Computed values

Within WC, MoW2N3 (Amm2) (-1% biaxial strain in the (001) plane) is found to have a density of states within about 0.2 eV of the Fermi level of 0.508 states/eV per atom.

Within r2SCAN+rVV10, RuCr3CN3 (P3m1) (on the lattice of Mo3RuCN3) is found to have a density of states within about 0.2 eV of the Fermi level of 0.475 states/eV per atom, a spin polarisation near the Fermi level of 36.56 % and a largest spin moment on one atom of 1.868 μB.

FeTiSr2O6 (Fm-3m) (+3% uniaxial strain along [110], other dimensions held) was studied in vdW-DF2 (remark: doubtful), where its density of states within about 0.2 eV of the Fermi level equals 0.235 states/eV per atom, its spin polarisation near the Fermi level equals 35.27 % and its largest spin moment on one atom equals 3.154 μB.

Within PBE, In2MnFeO6 (P-6m2) (+2.25% shear strain between [0001] and [1-100]) (remark: doubtful) is found to have a density of states within about 0.2 eV of the Fermi level of 0.129 states/eV per atom and a spin polarisation near the Fermi level of -21.45 %.

Within LDA, RuCo2Si6 (P-3m1) (at 20 GPa) is found to have a density of states within about 0.2 eV of the Fermi level of 0.312 states/eV per atom.

PdCoGeSi (Pm) was studied in r2SCAN, where its density of states within about 0.2 eV of the Fermi level equals 0.289 states/eV per atom.

NiPt2CoGe4 (Pm) (-0.8% uniaxial strain along [100]) was studied in PBEsol, where its density of states within about 0.2 eV of the Fermi level equals 0.368 states/eV per atom, its energy relative to the unstrained cell equals 0.435 meV/atom and its uniaxial stress, positive in tension equals -1.185 GPa.

Pb2SiGe3 (P3m1) (+1% biaxial strain in the (0001) plane) was studied in PBE, where its density of states within about 0.2 eV of the Fermi level equals 0.171 states/eV per atom and its mean in-plane stress, positive in tension equals 0.790 GPa.

O3-lithium nickelate was studied in PBEsol, where its density of states within about 0.2 eV of the Fermi level equals 0.590 states/eV per atom, its mean Fermi velocity equals 1.655 10⁵ m/s, its spin polarisation near the Fermi level equals 99.89 % and its largest spin moment on one atom equals 0.736 μB.

PbCoH3 (Cmcm) (at 4 GPa) was studied in rev-vdW-DF2, where its density of states within about 0.2 eV of the Fermi level equals 0.418 states/eV per atom.

When unstrained MnCo2Ge (L21, Fm-3m) is measured, the ordered moment is 3.6 μB (for Mn). Within LDA, MnCo2Ge (Fm-3m) (on the lattice of MnCo2Si) is found to have a density of states within about 0.2 eV of the Fermi level of 0.302 states/eV per atom, a mean Fermi velocity of 5.275 10⁵ m/s, a spin polarisation near the Fermi level of 94.69 % and a largest spin moment on one atom of 3.170 μB.

V2O5 (vanadia) (Cmmm) (on the lattice of Ta2O5) was studied in PBE, where its density of states within about 0.2 eV of the Fermi level equals 0.360 states/eV per atom.